bare Pt(111) slab, surface Pt atom (bonded to 9 Pt, and to O of the adsorbate; level with the adsorbate-free surface's top heavy atom; one of 2 alike) beside the adsorbed product of the step OMe* → O* + CH3* (earlier: OMe is adsorbed alone), at a coverage of 0.94/nm²
functional: r2SCAN on r2SCAN+rVV10 geometries
remark: the program warned about the relaxation's electronic state; the product may have lower forms
Bader atomic charge q(Pt) in the electronic ground state: 0.21 e
Bader charge on Pt in the core-hole state, including the charge of the hole: 0.21 e

Ni2Si (dinickel silicide) [Pnma], diffusion of interstitial Pt, b is the shortest and c the longest lattice vector
functional: r2SCAN
platinum Bader net charge in the minimum-energy state: -0.95 e
Pt magnetic moment in the lowest-energy configuration: 0 μB
relaxation volume in the lowest-energy state: 23.4 Å^3
d_min(Pt-Si) in the lowest-energy configuration: 2.41 Å
d_min(Pt-Ni) in the lowest-energy configuration: 2.65 Å